DFT results

DFT-LDA run on Hf2NiSn3 [R-3m] finished: frequency of the lowest Γ-point optical mode (negative values denote imaginary frequencies) = -54.44 1/cm
DFT (PBEsol) run on InZn₃AgSe₅ [P1, triclinic] finished: frequency of the lowest Γ-point optical mode (negative values denote imaginary frequencies) = 36.98 1/cm